First-principles data

formula & space group & system & theory & remark & result \\
\hline
MoSi$_{2}$ with an amorphous structure & - & quenched from the melt & r2SCAN on PBEsol geometries & a learned potential made the glass & rough fraction of the site-projected N(E$_{F}$) on Mo sites 85 %; rough fraction of the site-projected N(E$_{F}$) on Si sites 15 % \\
amorphous HfO$_{2}$ with 6.7 OH/nm² & - & reaction C4H10O3P* + H2 → BuPO3H2 + H* at a full inhibitor layer of butylphosphonic acid (bound by BuPO3H2 + OH* → PC4H10O3* + H2O; 3.3 per nm²), 1.19 nm² supercell, gas pressure 10 Pa & transition-state theory on HSE06-D3(BJ)//r2SCAN+rVV10 & r2SCAN+rVV10 missed its lab check on layers' densities and losses; one patch of a glass that a learned potential made; the loss may only thin the layer & log₁₀ of the net reaction rate per surface site (s⁻¹) at 150 °C, side reactions ignored -34.2; log₁₀ of the net reaction rate per surface site (s⁻¹) at 250 °C, side reactions ignored -25.6; log₁₀ of the net reaction rate per surface site (s⁻¹) at 350 °C, side reactions ignored -19.8; log₁₀ of the net reaction rate per surface site (s⁻¹) at 450 °C, side reactions ignored -15.7 \\
c-boron nitride & - & Ta$_{B}$ defect, q = +2, defect density 1×10²⁰ cm⁻³, RTA at 300 K, without phonon-carrier scattering & HSE06 (partly with r2SCAN force constants) + T-matrix and Boltzmann transport & the same calculation in r2SCAN missed its lab check on dopants that give free carriers; the defect's scattering is probably a little low; from a small supercell, whose images affect the defect strongly & frequency below which phonons carry 50% of the heat 13 THz; Λ$_{ph}$ at 50% cumulative κ$_{ph}$ 67 nm \\
lone Co atom adsorbed on H-covered Si(100)-2×1 (two H per dimer, one on each Si atom) & - & - & DFT-PBEsol & the same calculation in r2SCAN+rVV10 missed its lab check on metal adatoms; it lies within the top layers, so is no ordinary adatom & energy of adsorption from the free atom (negative for stable adsorption) -4.933 eV \\
bare Mo(110) slab & - & bis(ethylbenzene)molybdenum adsorbed on a full inhibitor layer of acetylacetone (enol) (bound by Hacac → C5H7O2* + ½ H2; 3.3 per nm²), less one molecule per cell,, slab cell with a surface area of 1.54 nm² & transition-state theory on rev-vdW-DF2//r2SCAN+rVV10 & not checked against measurements; with estimated vibrations & Arrhenius activation energy E$_{a}$,des for desorption of the intact molecule, T = 250 °C 0.68 eV; log10 of the rate constant for non-dissociative desorption in s⁻¹ at 150 °C 10.3; log10 of the rate constant for non-dissociative desorption in s⁻¹ at 250 °C 11.9; log10 of the rate constant for non-dissociative desorption in s⁻¹ at 350 °C 12.9 \\
reduced-density amorphous InGaZnO$_{4}$ (ρ = 5.53 g cm⁻³) & - & In atom (bonded to 6 O; to 5 O without the defect; 3.20 Å from the defect) at interstitial H (charge -1; as a hydroxyl; nearest metals Ga at 2.3 Å, Ga at 2.4 Å, Ga at 3.0 Å, Ga at 3.0 Å and Ga at 3.1 Å) & HSE06 on r2SCAN geometries & such values missed their lab check, which had only other elements; a learned potential made the glass; metals trap two of the electrons, and in HSE06 such forms are almost never as stable as charge +1; includes a lasting rearrangement of the glass & ¹¹⁵In quadrupolar coupling constant C_Q 186 MHz \\
single copper atom substituted into the iridium lattice 2.2 Å beneath the (111) face & - & - & RPBE on rescaled rev-vdW-DF2 geometries & the same calculation in rev-vdW-DF2 missed its lab check on pure metals & substitutional energy of Cu at the Ir site (μ_Cu and μ_Ir from the pure solids) 0.31 eV; segregation energy relative to the equivalent site 4.4 Å below the surface (negative if this site is favored) -0.28 eV \\
unsupported (001) slab of rutile GeO$_{2}$ (space group P42/mnm) containing 13 cation layers & - & clean surface & r2SCAN+rVV10 & not checked against measurements & ECoN in cation layer 7 from the surface (mean of both sides) 6.0 \\
4H-SiC(0001), with one OH on each top Si atom & - & C atom (in C3H9Si; bonded to 3 H and Si; one of 3 alike) of the adsorbed product of the step O-H* + SiMe3(NMe2) → O-SiMe3* + HNMe2, coverage 1.02 per nm² & r2SCAN ΔSCF on r2SCAN+rVV10 geometries & its lab check passed, but had no case like this; an idealized termination; the product may have lower forms & C 1s core-electron binding energy (CEBE) from the adsorbate-free substrate's vacuum level on a scale anchored to one measured line 288.92 eV; ΔE$_{B}$(C 1s) relative to the substrate line 1.27 eV; C 1s CLS in the initial-state approximation, relative to the substrate peak -0.51 eV; C 1s XPS shift due to final-state effects, measured from the substrate's own peak 1.78 eV \\
amorphous mixed oxide of indium, gallium and zinc in the atomic proportions 5:1:6 & - & Zn atom (neighbours O at 1.97, 1.97, 1.98 and 2.11 Å; nearest metal Zn at 2.79 Å; 2.51 Å from the defect) at an O vacancy (charge +2; the missing O was bonded to 1 In and 3 Zn; nearest metals Zn at 1.8 Å, Zn at 2.4 Å, Zn at 2.5 Å, Zn at 2.9 Å and In at 3.2 Å) & DFT-r2SCAN & not checked against measurements; a learned potential made the glass; without the cell's charged background, about 0.2 eV higher per unit of positive charge; with the core hole its sign may differ & initial-state Zn 1s core-level shift (CLS) from the mean Zn binding energy in the defect-free film 0.14 eV; ΔE$_{B}$(Zn 1s, initial state) with respect to the same site in the defect-free cell 0.50 eV \\
N dopant at the O site of amorphous In-Ga-O with cation ratio In:Ga = 3:1 & - & on O site, pre-defect bond distances 1.95 Å to Ga and 2.14/2.26/2.45 Å to In & DFT-r2SCAN & a learned potential made the glass; not checked against measurements, and a related check on crystals missed; one site in one model & transition level (+/−) above E$_{v}$ 0.78 eV \\
aluminum and niobium co-doped HfO$_{2}$, antipolar orthorhombic phase (Pbca), at 3.12% and 3.12% of cation sites, respectively & - & zero pressure, one Hf$_{30}$AlNbO$_{64}$ SQS & r2SCAN+rVV10 & - & average Bader charge per Al atom 2.60 e; average Bader charge per Hf atom 2.73 e; average Bader charge per Nb atom 2.88 e; average Bader charge per O atom -1.37 e \\
rutile-type TiO$_{2}$ with 1 substitutional Al on the Ti sublattice and 1 interstitial H per 8-formula-unit cell & - & lowest-energy configuration found, (001) film under -2% biaxial strain, space group P1, ideal rutile axes with a ≤ b, single domain, constant strain, 0 K & DFT-PBEsol & the same calculation in r2SCAN+rVV10 missed its lab check; r2SCAN+rVV10 missed a lab check of how strain shifts anatase's soft mode; undoped rutile TiO2 comes out much too soft & through-thickness polarization induced by a 1 MV/cm field (polarity with the stronger response) 11.33 μC/cm²; electrostatic energy density stored at 1 MV/cm in the dielectrically softer direction along the film normal 5.45 J/cm³ \\
one Au atom on an ideal, vacancy-free GaS ML membrane (freestanding) & - & - & RPBE on r2SCAN+rVV10 geometries & not checked against measurements; a trap on the path costs more to leave & out-of-plane migration barrier through the layer from the landing site 1.60 eV \\
bare, unpassivated (110) RuAl & - & surface Al atom (bonded to 6 Ru and 3 Al, and to S of the adsorbate; 0.1 Å above the adsorbate-free surface's top heavy atom) beside intact adsorbed SOCl2, surface coverage 1.00 nm⁻² & PBEsol ΔSCF on r2SCAN+rVV10 geometries & its lab check passed, but had no case like this; partly dissociated, with a bond stretched by over 18%; its calibration, in a metal, may not carry over; at best metastable, as a reacted form is lower & Fermi-referenced Al 2p3/2 XPS binding energy calibrated to a single measured peak 72.09 eV \\
pristine (100) surface of TiN & - & reaction phenol → C6H5O* + H* (by C-H scission, with the H going to the surface's N), 1.16 nm² supercell, gas pressure 10 Pa & transition-state theory on rev-vdW-DF2//r2SCAN+rVV10 & this method missed its lab check on sticking probabilities; the product can fall back, so it assumes a further step that takes 1 s; with estimated vibrations & log₁₀ of the net reaction rate per surface site (s⁻¹) at 150 °C, side reactions ignored -16.5; log₁₀ of the net reaction rate per surface site (s⁻¹) at 250 °C, side reactions ignored -16.0; log₁₀ of the net reaction rate per surface site (s⁻¹) at 350 °C, side reactions ignored -15.6; log₁₀ of the net reaction rate per surface site (s⁻¹) at 450 °C, side reactions ignored -15.3 \\
C & Fd-3m & interstitial Ti & DFT-HSE06 & a lower state may be missing; not converged with the cell's size; less sure for a partly filled d or f shell; the host's gap may be too narrow; this method missed its lab check & double donor level (2+/+) above E$_{v}$ 0.62 eV; double donor level (2+/+) below E$_{c}$ 4.68 eV; donor level (+/0) above E$_{v}$ 1.08 eV; donor level (+/0) below E$_{c}$ 4.22 eV \\
bare Ge(100), with buckled dimers (p(2×2)) & - & C atom (bonded to 3 H and C; one of 2 alike) of intact adsorbed acetylacetone (enol), coverage 0.78 per nm² & r2SCAN on r2SCAN+rVV10 geometries & - & ground-state Bader charge of C 0.03 e; atoms-in-molecules (AIM) charge on C with the core vacancy present and its charge counted -1.12 e; change in adsorbate Bader electron population from the ground state to the core-hole state (overestimates electron transfer) 0.24; CLS_max − CLS_min for C 1s over like atoms (initial state) 0.07 eV \\
the transition state for diffusion of H into the Al/Ir-terminated IrAl(110) surface & - & the most weakly bound atom of an adsorbed layer of 9.8 H atoms/nm² (5 per cell), with the others left on the surface, between its most stable site on the surface and that up to 2.15 Å deep & rev-vdW-DF2 & the saddle leads to a state with another adatom moved & H height above the topmost atoms of the clean surface -0.60 Å; closest hydrogen–iridium contact distance 1.76 Å; closest hydrogen–aluminum contact distance 1.91 Å; r(H···H) to the closest other H in the layer 3.06 Å; net Bader charge of H -0.37 e \\
Hf(OtBu)4 adsorbed on bare Cu(111) & - & non-dissociative adsorption, θ = 0.67 nm⁻² & vdW-DF2 & the same calculation in r2SCAN+rVV10 missed its lab check & adsorption energy, defined as E(adsorbate/surface) − E(surface) − E(free adsorbate) -0.29 eV \\
ferroelectric lithium metatantalate & R3c, no. 161 & Cl$_{O}$ defect & DFT-r2SCAN & - & unpaired-electron count n$_{unp}$ at a net charge of +1 0.0; unpaired-electron count n$_{unp}$ at a net charge of 0 1 \\
beta-trisilicon tetranitride & P6$_{3}$/m, no. 176 & Sb$_{N}$ defect, N sublattice position coordinated by 3 Si atoms, mean separation 1.74 Å, total spin magnetization 1 μB (charge state +1), 0 μB (charge state 0) & DD-r2SCAN & it has rearranged away from the named sites; one charge is never the lowest (negative U); such values missed their lab check & vertical emission energy for radiative electron capture at charge state +1 3.28 eV; vertical photoionization energy for electron emission from charge state 0 5.82 eV; vertical photoluminescence energy for hole capture at charge 0 1.13 eV; vertical photoionisation energy for hole release from charge state +1 3.67 eV \\
amorphous SiO$_{2}$ with 4.1 OH/nm² & - & reaction [C5H13O2Si]* + Mo(PhEt)2 → [C5H13O2Si]Mo(PhEt)* + PhEt (Mo(PhEt)2 = bis(ethylbenzene)molybdenum) at a full inhibitor layer of trimethoxy(propyl)silane (bound by Si(nPr)(OMe)3 + H* → SiC5H13O2* + CH4O; 2.8 per nm²), 1.45 nm² supercell, gas pressure 10 Pa & transition-state theory on rev-vdW-DF2//r2SCAN+rVV10 & not checked against measurements; from a constrained structure, not a true saddle; one patch of a glass that a learned potential made; the slab has a lower form; with estimated vibrations & log₁₀ of the net reaction rate per surface site (s⁻¹) at 150 °C, side reactions ignored -30.5; log₁₀ of the net reaction rate per surface site (s⁻¹) at 250 °C, side reactions ignored -25.0; log₁₀ of the net reaction rate per surface site (s⁻¹) at 350 °C, side reactions ignored -21.3 \\
amorphous mixed oxide of indium, gallium and zinc in the atomic proportions 1:1:4 & - & O atom (bonded to 2 Ga and 1 Zn; 2.90 Å from the defect) at an O vacancy (charge 0; the missing O was bonded to 2 Ga and 1 Zn; nearest metals Ga at 1.4 Å, Ga at 1.6 Å, Zn at 1.7 Å, Ga at 3.1 Å and Ga at 3.5 Å) & DFT-r2SCAN & such values missed their lab check; a learned potential made the glass & ¹⁷O QCC (C_Q) 4.35 MHz; EFG asymmetry parameter η 0.45 \\